Within SevenNet-0 (machine-learned potential), Al2 C1 Mo6 [I4/mmm, No. 139] is found to have a ΔHf of -0.11 eV/atom.

Hf3 Pd1 Pt1 Zr3 [R3, No. 146] was studied in optPBE-vdW, where its ΔHf equals -0.42 eV/atom.

Within GGA-PBEsol, FePdNi2N [P4/mmm] is found to have a ΔHf of -0.13 eV/atom.

Cu1 P3 Pb1 Si1 [Cm, No. 8] was studied in GGA-PBEsol, where its ΔHf equals 0.02 eV/atom.